Simulation summary

Task: estimate the DFT (r2SCAN) result for the iron gallium germanide FeGaGe (space group Fddd).
Answer: largest site-resolved magnetic moment 2.09 μ_B, saturation magnetic polarisation J<sub>s</sub> 0.52 T, Fermi-level spin polarization magnitude 19 % and energy of the lowest non-ferromagnetic order relative to the ferromagnetic state 15 meV per magnetic atom

Task: estimate the the study of doping limits (r2SCAN, against HSE06's band edges) result for rocksalt BaO (space group Fm-3m).
Answer: E<sub>F</sub> − E<sub>V</sub> at the p-type doping limit 0.30 eV, upper limit of the Fermi level under n-type doping, measured down from the CBM -0.73 eV and lower of the n-type and p-type doping limits -0.73 eV

Q: What does DFT (r2SCAN) give for the (100) surface of ScMnPt2 (space group I4/mmm)?
A: The E<sub>vac</sub> − E<sub>F</sub> is 4.09 eV.

Task: estimate the DFT (r2SCAN) result for Ag<sub>4</sub>Cd<sub>3</sub>Sn intermetallic (space group Pmma) (remark: with spin-orbit coupling).
Answer: energy above the convex hull of competing phases 51 meV atom⁻¹

Task: estimate the the study of a defect (r2SCAN, against HSE06's band edges) result for an interstitial Li atom in SnCdCu<sub>2</sub>SeS<sub>3</sub> (space group Cm).
Answer: defect formation energy for a midgap Fermi level, minimized over the allowed atomic chemical potentials 0.72 eV and interstitial formation energy at mid-gap (elemental reference) -1.20 eV

Q: What does DFT (r2SCAN) give for YFe<sub>4</sub>Al<sub>8</sub> intermetallic (space group I4/mmm)?
A: The largest site-resolved magnetic moment is 2.01 μ_B, the saturation magnetic polarisation J<sub>s</sub> is 0.43 T, the Fermi-level spin polarization magnitude is 45 % and the energy of the lowest non-ferromagnetic order relative to the ferromagnetic state is 5 meV per magnetic atom.

Task: estimate the hybrid DFT (HSE06) result for the barium indium oxide Ba<sub>3</sub>In<sub>4</sub>O<sub>9</sub> (space group R32).
Answer: bulk modulus K at the HSE06 level 121 GPa, modulus of rigidity from HSE06 46 GPa and modulus of elasticity (HSE06) 122 GPa

Task: estimate the DFT (r2SCAN) result for the zinc titanium oxide Zn<sub>3</sub>Ti<sub>2</sub>O<sub>7</sub> (space group Cmc2<sub>1</sub>).
Answer: modulus of elasticity in shear 77 GPa and Young's modulus 200 GPa

Task: estimate the a fit to the RPA's screening (on r2SCAN's bands) result for CaGeSe2 (space group R-3m).
Answer: inverse range of the dielectric screening 1.22 Å⁻¹

Q: What does r2SCAN+D4 give for the As<sub>3</sub>TeSe<sub>2</sub> (0001) surface (space group P-3m1)?
A: The surface energy σ is 0.14 J/m².

Q: What does DFT (r2SCAN) give for the (210) face of Co<sub>2</sub>HfGa intermetallic (space group Fm-3m)?
A: The E<sub>vac</sub> − E<sub>F</sub> is 4.00 eV.

Task: estimate the r2SCAN+rVV10 result for NaMgSb (space group P4/nmm).
Answer: enthalpy of formation -0.65 eV/atom